DFT results

Crystal, Space group, Case, Method, Result
Ru6AgRh, P2/m, -, r2SCAN, N(E) within ~0.2 eV of EF 1.031 states/eV per atom; Hill shear modulus 148.9 GPa; Young's modulus (Voigt–Reuss–Hill average) 378.4 GPa; Poisson's ratio (Voigt–Reuss–Hill average) 0.270; polycrystalline longitudinal sound velocity 6.244 km/s; shear sound speed (polycrystalline) 3.503 km/s
Mo2Zr3C2N3, R3m, 5 GPa, r2SCAN, N(E) within ~0.2 eV of EF 0.409 states/eV per atom
CoCuAs, F-43m, -, WC, N(E) within ~0.2 eV of EF 0.885 states/eV per atom; average Fermi velocity 4.246 10⁵ m/s
RhSi, C2/m, -, r2SCAN, N(E) within ~0.2 eV of EF 0.187 states/eV per atom; average Fermi velocity 4.449 10⁵ m/s
ZnCo2Lu3, P4/mmm, -, HISS, N(E) within ~0.2 eV of EF 0.494 states/eV per atom; spin polarization near EF 11.62 %; maximum local spin moment 1.642 Bohr magnetons
As2Te3, R-3c, -, PBEsol, N(E) within ~0.2 eV of EF 0.182 states/eV per atom
AlB2-type MoB2, -, "+1% [1-100] uniaxial strain, lateral dimensions fixed", HISS, N(E) within ~0.2 eV of EF 0.394 states/eV per atom; average Fermi velocity 7.950 10⁵ m/s; strain energy 1.833 meV atom⁻¹; stress along the uniaxial loading direction (positive for tension) 6.719 GPa
NiRu5, Cmmm, -, r2SCAN, N(E) within ~0.2 eV of EF 0.955 states/eV per atom